{"compound": "amorphous In-Zn oxide (In:Zn = 1:2)", "system": "In atom (with a share of the trapped electrons; neighbours O at 2.17, 2.19, 2.28, 2.28 and 2.41 Å; nearest metal Zn at 2.83 Å; 2.04 Å from the defect) at an O vacancy (charge 0; the missing O was bonded to 2 In and 3 Zn; nearest metals Zn at 2.0 Å, In at 2.0 Å, Zn at 2.1 Å, In at 2.2 Å and Zn at 2.5 Å)", "method": "r2SCAN", "remark": "not checked against measurements; a learned potential made the glass; it may ionize in a larger cell; with the core hole its sign may differ", "initial-state In 1s binding energy relative to the average for indium in the defect-free film [eV]": 0.09, "initial-state In 1s core-level shift (CLS) from the same atom's binding energy in the pristine structure [eV]": 0.47}